DFT results

Compound, Case, Method, Remark, Result
surface reaction CH3N(CH2)CH2* + O* ⟶ CH3N(CH)CH2* + OH* on the Mo(110) slab, -, harmonic transition-state theory on optB88-vdW//rev-vdW-DF2, the same calculation in rev-vdW-DF2 missed its lab check on barriers, "log10 of the forward reaction rate per site in s⁻¹ at unit coverages and 200 °C -1.0; log10 of the forward reaction rate per site in s⁻¹ at unit coverages and 300 °C 1.4; log10 of the forward reaction rate per site in s⁻¹ at unit coverages and 400 °C 3.1; log10 k_b (s⁻¹ per site, unit coverages) at 300 °C 7.8"
reaction Ru(CH2CHCHCH2)(PhEt)* → Ru(PhEt)* + CH2CHCHCH2* on Ru(0001) precovered with 10.1 H per nm², "1.59 nm² cell, PhEt: ethylbenzene", harmonic transition-state theory on r2SCAN+rVV10//rev-vdW-DF2, "the same calculation in rev-vdW-DF2 missed its lab check on clean surfaces' barriers; the barrier may be far too high, as the path may not begin at the reactant's lowest pose; the search may have missed a lower arrangement of the layer; the saddle is mainly another motion than the bond's breaking; may be too fast, as any rise to the separated fragments isn't counted", "log10 of the rate constant of the forward reaction in s⁻¹ at 200 °C -5.5; log10 of the rate constant of the forward reaction in s⁻¹ at 300 °C -2.0; log10 of the rate constant of the forward reaction in s⁻¹ at 400 °C 0.4; log10 of the reactive sticking probability at 300 °C, assuming no blocking by the layer 0.0"
surface reaction RhCl(CO)2* + H* ⟶ Rh(CO)2* + HCl* on the Rh(111) slab, -, harmonic transition-state theory on RPBE//rev-vdW-DF2, "no saddle, and the path may rise further", "log10 of the forward reaction rate per site in s⁻¹ at unit coverages and 200 °C 1.2; log10 of the forward reaction rate per site in s⁻¹ at unit coverages and 300 °C 3.8; log10 of the forward reaction rate per site in s⁻¹ at unit coverages and 400 °C 5.5; log10 k_b (s⁻¹ per site, unit coverages) at 300 °C 13.0"
the reaction SiF2CH3* → CH3* + SiF2* on Ir(111), -, harmonic transition-state theory on rev-vdW-DF2, this method missed its lab check on barriers, "log10 of the rate constant of the forward reaction in s⁻¹ at 200 °C 8.1; log10 of the rate constant of the forward reaction in s⁻¹ at 300 °C 8.8; log10 of the rate constant of the forward reaction in s⁻¹ at 400 °C 9.3; log10 k_b (s⁻¹ per site, unit coverages) at 300 °C 5.7"